BaSnTe2 [R-3m, rhombohedral] by HSE06 → calculated band gap 1.8 eV
Cs4OI2 [I4/mmm, tetragonal] by r2SCAN0 → calculated band gap 2.9 eV
InBiV2O8 [I-4m2] by DD-r2SCANH → calculated band gap 3.9 eV
Ba4SnSiTe8 [Pm, monoclinic] by HSE06 → calculated band gap 1.5 eV